In the lab, Si (phase not stated) at ambient pressure shows an electron mass of 0.19 m_e (smallest effective mass). When 2H-silicon (under an applied pressure of 8 GPa) is calculated with SCC-DFTB (tight binding), the electron effective mass is 0.16 electron masses.
When trigonal AlIn₂N₃ in P3m1, no. 156 is calculated with DFT (LDA), the electron effective mass is 0.08 electron masses.